bare Ta(110), surface Ta atom (bonded to H and 10 Ta, and to F of the adsorbate; level with the adsorbate-free surface's top heavy atom) beside reacted HF (split into F (on Ta) and H (on Ta)), coverage 0.81 per nm²
functional: PBEsol ΔSCF on r2SCAN+rVV10 geometries
remark: its lab check passed, but had no case like this; other products may be lower
BE(Ta 4f7/2) relative to the Fermi edge with single-line experimental calibration: 22.19 eV
Ta 4f7/2 CLS relative to the substrate component: 0.62 eV

bare cubic TaN(100), distorted, surface Ta atom (bonded to 5 N, and to I of the adsorbate; 0.5 Å below the adsorbate-free surface's top heavy atom; one of 4 alike) beside intact adsorbed HfI4, coverage 0.65 per nm²
functional: r2SCAN ΔSCF on r2SCAN+rVV10 geometries
remark: its lab check passed, but had no case like this; the thin slab distorts; the surface is metastable, as it has a lower form; the slab is probably too thin, so it may be 0.4 eV off; its calibration, in a metal, may not carry over
BE(Ta 4f7/2) relative to the Fermi edge with single-line experimental calibration: 23.80 eV

clean (010) face of orthorhombic NiSi (Pnma, shortest axis b), Ta atom (bonded to 5 F, and to Ni of the surface) of intact adsorbed TaF5, surface concentration Γ = 0.89 nm⁻²
functional: PBEsol ΔSCF on r2SCAN+rVV10 geometries
remark: its lab check passed, but had no case like this; the thin slab distorts; the surface is metastable, as it has a lower form; partly dissociated, with a bond stretched by over 18%; its calibration, in a metal, may not carry over; at best metastable, as a reacted form is lower; less sure for a transition metal in a compound
BE(Ta 4f7/2) relative to the Fermi edge with single-line experimental calibration: 25.94 eV